reaction Si(OH)₂(OSiH₃)(CH₂CH₃) + HF → SiF(OH)₂(CH₂CH₃) + SiH₃(OH) in aqueous solution, 1 M undissociated species in pure water, implicit solvent only by LC-ωPBE-D3(BJ)/SMD//B3LYP-D4 (remark: checked against only a few measurements; the continuum hydrates HF too weakly) -> ΔG of reaction (25 °C) -28.8 kJ/mol
reaction HF + Ge(SiH₃)₂(OSiH₃)₂ → GeF(SiH₃)(OSiH₃)₂ + SiH₄ in aqueous solution, 1 M undissociated species in pure water, implicit solvent only by ωB97M-V/C-PCM//B3LYP-D4 (remark: checked against only a few measurements) -> ΔG of reaction (25 °C) -69.5 kJ/mol